formula	space group	method	result
Cs3Y3HfS8	R-3m	r²SCAN+rVV10	⟨V_Bader⟩(Cs) 35.6 Å3; ⟨V_Bader⟩(Y) 14.5 Å3; ⟨V_Bader⟩(Hf) 12.6 Å3; ⟨V_Bader⟩(S) 32.5 Å3
trigonal TlBiVCl6	P-31c, #163	r²SCAN+U+rVV10	calculated Eg^dir 2.49 eV; calculated band gap including spin-orbit coupling 1.44 eV